crystal & space group & method & valence spin splitting [meV] & conduction spin splitting [meV] & conduction spin splitting coefficient α [eV Å] \\
\hline
RbYIn2Cl6 & R3 & r2SCAN with spin–orbit coupling & 0.00 & 61 & 0.35 \\